DFT results

Q: What does GGA-PBEsol give for ZnAl4As4Se (space group R3m)?
A: The harmonic mean of the directional hole effective masses is 0.283 m0.

Q: What does GGA-PBEsol give for Na2ThAs2 (space group P-3m1) (remark: without LO-TO splitting)?
A: The highest-frequency Γ mode without LO–TO splitting is 199 1/cm.

Task: estimate the HSE result for ordered Ba0.8Ca0.2Te (space group I4/mmm).
Answer: theoretical VBM–CBM gap 2.2 eV

Q: What does r²SCAN give for AlSiP (space group P3m1) (-1.5% [0001] uniaxial strain)?
A: The unit-cell parameter a is 3.871 Å, the cell length c is 9.377 Å, the density is 2.348 g cm⁻³, the average nearest-neighbor distance is 2.323 Å, the shortest bond length from Al to its first coordination sphere is 2.331 Å and the maximum distance from Al to its first-shell neighbors is 2.448 Å.

Q: What does PBEsol+SOC give for SmOsGe3 (space group I4mm)?
A: The magnetization M is 1.1 μB per atom.

Q: What does GGA-PBEsol give for ZnCd2Al3Bi3Se3 (space group Cm) (remark: doubtful: two programs disagree under PBEsol)?
A: The formation energy per atom is -0.3 eV/atom.

Task: estimate the DFT-LDA result for β-Nb2C (space group P-31m).
Answer: electronic DOS in a window of about ±0.4 eV centered on the Fermi energy 0.503 states/eV per atom

Task: estimate the GGA-PBEsol result for CdZn2Ga (space group P4/mmm) (at the lattice parameters of AuZn2Ga).
Answer: electronic DOS in a window of about ±0.2 eV centered on the Fermi energy 0.245 states/eV per atom, direction-averaged Drude plasma frequency 9.367 eV, ħω_p,ab 10.60 eV, ħω_p,c 6.210 eV, direction-averaged ρλ 8.356 10⁻¹⁶ Ω m² and (ρλ)_ab 6.705 10⁻¹⁶ Ω m²